Task: estimate the r2SCAN meta-GGA result for Sr7Bi3O2 (I4/mmm).
Answer: average interband ε_2 from 800 to 2500 nm 6.7, mean absorption cross section per unit volume of a small sphere in water at wavelengths from 700 to 1350 nm 9.28 μm² per μm³ and mean absorption cross section per unit volume of a small sphere in water at wavelengths from 400 to 700 nm 5.2 μm² per μm³

Task: estimate the r2SCAN meta-GGA result for orthorhombic MgNiGe (No. 62).
Answer: average interband ε_2 from 800 to 2500 nm 38.3, mean absorption cross section per unit volume of a small sphere in water at wavelengths from 700 to 1350 nm 4.9 μm² per μm³ and mean absorption cross section per unit volume of a small sphere in water at wavelengths from 400 to 700 nm 20.4 μm² per μm³

Q: What does r²SCAN+rVV10 give for tetragonal Ta2Te (No. 129)?
A: The average interband ε_2 from 800 to 2500 nm is 30.0, the mean absorption cross section per unit volume of a small sphere in water at wavelengths from 700 to 1350 nm is 4.6 μm² per μm³ and the mean absorption cross section per unit volume of a small sphere in water at wavelengths from 400 to 700 nm is 11.7 μm² per μm³.

Task: estimate the r²SCAN+rVV10 result for hexagonal Ag7Sn (No. 187).
Answer: average interband ε_2 from 800 to 2500 nm 62.0, mean absorption cross section per unit volume of a small sphere in water at wavelengths from 700 to 1350 nm 2.1 μm² per μm³ and mean absorption cross section per unit volume of a small sphere in water at wavelengths from 400 to 700 nm 18.4 μm² per μm³

Task: estimate the r2SCAN meta-GGA result for K4Nb15O24 (C2/m).
Answer: average interband ε_2 from 800 to 2500 nm 16.1, mean absorption cross section per unit volume of a small sphere in water at wavelengths from 700 to 1350 nm 8.9 μm² per μm³ and mean absorption cross section per unit volume of a small sphere in water at wavelengths from 400 to 700 nm 20.8 μm² per μm³

Q: What does r2SCAN meta-GGA give for Ti6MoCo5 (Immm)?
A: The average interband ε_2 from 800 to 2500 nm is 26.4, the mean absorption cross section per unit volume of a small sphere in water at wavelengths from 700 to 1350 nm is 4.1 μm² per μm³ and the mean absorption cross section per unit volume of a small sphere in water at wavelengths from 400 to 700 nm is 8.1 μm² per μm³.

Q: What does r2SCAN meta-GGA give for CsNb4O6 (P4/mmm)?
A: The average interband ε_2 from 800 to 2500 nm is 8.0, the mean absorption cross section per unit volume of a small sphere in water at wavelengths from 700 to 1350 nm is 6.7 μm² per μm³ and the mean absorption cross section per unit volume of a small sphere in water at wavelengths from 400 to 700 nm is 19.8 μm² per μm³.

Q: What does r2SCAN meta-GGA give for Pd5Se (C2/m)?
A: The average interband ε_2 from 800 to 2500 nm is 45.8, the mean absorption cross section per unit volume of a small sphere in water at wavelengths from 700 to 1350 nm is 4.1 μm² per μm³ and the mean absorption cross section per unit volume of a small sphere in water at wavelengths from 400 to 700 nm is 16.5 μm² per μm³.

Q: What does r2SCAN meta-GGA give for hexagonal BaRh6B4 (No. 191)?
A: The average interband ε_2 from 800 to 2500 nm is 18.7, the mean absorption cross section per unit volume of a small sphere in water at wavelengths from 700 to 1350 nm is 6.0 μm² per μm³ and the mean absorption cross section per unit volume of a small sphere in water at wavelengths from 400 to 700 nm is 20.3 μm² per μm³.

Q: What does r2SCAN meta-GGA give for cubic Ta3W5 (No. 229)?
A: The average interband ε_2 from 800 to 2500 nm is 27.2, the mean absorption cross section per unit volume of a small sphere in water at wavelengths from 700 to 1350 nm is 4.5 μm² per μm³ and the mean absorption cross section per unit volume of a small sphere in water at wavelengths from 400 to 700 nm is 12.9 μm² per μm³.

Task: estimate the r²SCAN+rVV10 result for cubic Sc6Ni16Ge7 (No. 225).
Answer: average interband ε_2 from 800 to 2500 nm 37.5, mean absorption cross section per unit volume of a small sphere in water at wavelengths from 700 to 1350 nm 6.1 μm² per μm³ and mean absorption cross section per unit volume of a small sphere in water at wavelengths from 400 to 700 nm 18.8 μm² per μm³

Task: estimate the r2SCAN meta-GGA result for monoclinic La3Cu2Ge4 (No. 12).
Answer: average interband ε_2 from 800 to 2500 nm 21.1, mean absorption cross section per unit volume of a small sphere in water at wavelengths from 700 to 1350 nm 4.9 μm² per μm³ and mean absorption cross section per unit volume of a small sphere in water at wavelengths from 400 to 700 nm 14.3 μm² per μm³

Task: estimate the r2SCAN meta-GGA result for ZrIr (Cmcm).
Answer: average interband ε_2 from 800 to 2500 nm 29.7, mean absorption cross section per unit volume of a small sphere in water at wavelengths from 700 to 1350 nm 4.0 μm² per μm³ and mean absorption cross section per unit volume of a small sphere in water at wavelengths from 400 to 700 nm 11.9 μm² per μm³

Task: estimate the r²SCAN+rVV10 result for Ni8Ge2B3 (Pmmn).
Answer: average interband ε_2 from 800 to 2500 nm 38.0, mean absorption cross section per unit volume of a small sphere in water at wavelengths from 700 to 1350 nm 4.0 μm² per μm³ and mean absorption cross section per unit volume of a small sphere in water at wavelengths from 400 to 700 nm 16.1 μm² per μm³

Task: estimate the r2SCAN meta-GGA result for trigonal LiMgIn (No. 156).
Answer: average interband ε_2 from 800 to 2500 nm 29.7, mean absorption cross section per unit volume of a small sphere in water at wavelengths from 700 to 1350 nm 4.1 μm² per μm³ and mean absorption cross section per unit volume of a small sphere in water at wavelengths from 400 to 700 nm 7.0 μm² per μm³

Task: estimate the r2SCAN meta-GGA result for FeCo3 (Fm-3m).
Answer: average interband ε_2 from 800 to 2500 nm 9.2, mean absorption cross section per unit volume of a small sphere in water at wavelengths from 700 to 1350 nm 5.7 μm² per μm³ and mean absorption cross section per unit volume of a small sphere in water at wavelengths from 400 to 700 nm 15.7 μm² per μm³

Q: What does r²SCAN+rVV10 give for hexagonal Sb2Te (No. 164) (wavelength: 633, thickness: 10)?
A: The average interband ε_2 from 800 to 2500 nm is 49.4.

Q: What does r2SCAN meta-GGA give for tetragonal Pt5CdP (No. 123)?
A: The average interband ε_2 from 800 to 2500 nm is 41.8, the mean absorption cross section per unit volume of a small sphere in water at wavelengths from 700 to 1350 nm is 3.8 μm² per μm³ and the mean absorption cross section per unit volume of a small sphere in water at wavelengths from 400 to 700 nm is 13.2 μm² per μm³.

Q: What does r2SCAN meta-GGA give for orthorhombic Sr2Pt3Si5 (No. 72)?
A: The average interband ε_2 from 800 to 2500 nm is 38.1, the mean absorption cross section per unit volume of a small sphere in water at wavelengths from 700 to 1350 nm is 6.6 μm² per μm³ and the mean absorption cross section per unit volume of a small sphere in water at wavelengths from 400 to 700 nm is 19.6 μm² per μm³.

Q: What does r2SCAN meta-GGA give for rhombohedral Hf3N (No. 167)?
A: The average interband ε_2 from 800 to 2500 nm is 24.0, the mean absorption cross section per unit volume of a small sphere in water at wavelengths from 700 to 1350 nm is 4.9 μm² per μm³ and the mean absorption cross section per unit volume of a small sphere in water at wavelengths from 400 to 700 nm is 15.1 μm² per μm³.

Task: estimate the r²SCAN+rVV10 result for BiSc4Te3 (I4/mmm).
Answer: average interband ε_2 from 800 to 2500 nm 5.1, mean absorption cross section per unit volume of a small sphere in water at wavelengths from 700 to 1350 nm 16.3 μm² per μm³ and mean absorption cross section per unit volume of a small sphere in water at wavelengths from 400 to 700 nm 14.4 μm² per μm³

Task: estimate the r²SCAN+rVV10 result for monoclinic Mg6AgIn3 (No. 11).
Answer: average interband ε_2 from 800 to 2500 nm 57.5, mean absorption cross section per unit volume of a small sphere in water at wavelengths from 700 to 1350 nm 1.91 μm² per μm³ and mean absorption cross section per unit volume of a small sphere in water at wavelengths from 400 to 700 nm 6.3 μm² per μm³

Task: estimate the r2SCAN meta-GGA result for hexagonal LaGaBi2 (No. 191).
Answer: average interband ε_2 from 800 to 2500 nm 35.9, mean absorption cross section per unit volume of a small sphere in water at wavelengths from 700 to 1350 nm 5.23 μm² per μm³ and mean absorption cross section per unit volume of a small sphere in water at wavelengths from 400 to 700 nm 15.0 μm² per μm³

Task: estimate the r2SCAN meta-GGA result for hexagonal AcIr3Ga2 (No. 191).
Answer: average interband ε_2 from 800 to 2500 nm 35.2, mean absorption cross section per unit volume of a small sphere in water at wavelengths from 700 to 1350 nm 4.2 μm² per μm³ and mean absorption cross section per unit volume of a small sphere in water at wavelengths from 400 to 700 nm 20.7 μm² per μm³

Task: estimate the r2SCAN meta-GGA result for MnB4 (Pnnm).
Answer: average interband ε_2 from 800 to 2500 nm 13.4, mean absorption cross section per unit volume of a small sphere in water at wavelengths from 700 to 1350 nm 4.136 μm² per μm³ and mean absorption cross section per unit volume of a small sphere in water at wavelengths from 400 to 700 nm 7.9 μm² per μm³

Task: estimate the r2SCAN meta-GGA result for trigonal Ni3AlO6 (No. 164).
Answer: average interband ε_2 from 800 to 2500 nm 4.5, mean absorption cross section per unit volume of a small sphere in water at wavelengths from 700 to 1350 nm 5.4 μm² per μm³ and mean absorption cross section per unit volume of a small sphere in water at wavelengths from 400 to 700 nm 13.0 μm² per μm³

Task: estimate the r2SCAN meta-GGA result for orthorhombic TmTaB4 (No. 55).
Answer: average interband ε_2 from 800 to 2500 nm 23.9, mean absorption cross section per unit volume of a small sphere in water at wavelengths from 700 to 1350 nm 5.2 μm² per μm³ and mean absorption cross section per unit volume of a small sphere in water at wavelengths from 400 to 700 nm 11.7 μm² per μm³

Q: What does r2SCAN meta-GGA give for monoclinic Ba3Ti3O8 (No. 12)?
A: The average interband ε_2 from 800 to 2500 nm is 4.3, the mean absorption cross section per unit volume of a small sphere in water at wavelengths from 700 to 1350 nm is 9.7 μm² per μm³ and the mean absorption cross section per unit volume of a small sphere in water at wavelengths from 400 to 700 nm is 6.7 μm² per μm³.

Task: estimate the r²SCAN+rVV10 result for orthorhombic Nb8Fe (No. 69).
Answer: average interband ε_2 from 800 to 2500 nm 68.9, mean absorption cross section per unit volume of a small sphere in water at wavelengths from 700 to 1350 nm 3.0 μm² per μm³ and mean absorption cross section per unit volume of a small sphere in water at wavelengths from 400 to 700 nm 12.1 μm² per μm³

Task: estimate the r2SCAN meta-GGA result for tetragonal YCu2Ge2 (No. 139).
Answer: average interband ε_2 from 800 to 2500 nm 27.4, mean absorption cross section per unit volume of a small sphere in water at wavelengths from 700 to 1350 nm 5.7 μm² per μm³ and mean absorption cross section per unit volume of a small sphere in water at wavelengths from 400 to 700 nm 16.3 μm² per μm³

Q: What does r2SCAN meta-GGA give for Mn6AlSi (P4/mmm)?
A: The average interband ε_2 from 800 to 2500 nm is 29.1, the mean absorption cross section per unit volume of a small sphere in water at wavelengths from 700 to 1350 nm is 5.04 μm² per μm³ and the mean absorption cross section per unit volume of a small sphere in water at wavelengths from 400 to 700 nm is 12.3 μm² per μm³.

Task: estimate the r2SCAN meta-GGA result for orthorhombic PrGeSi (No. 74).
Answer: average interband ε_2 from 800 to 2500 nm 43.3, mean absorption cross section per unit volume of a small sphere in water at wavelengths from 700 to 1350 nm 4.3 μm² per μm³ and mean absorption cross section per unit volume of a small sphere in water at wavelengths from 400 to 700 nm 15.8 μm² per μm³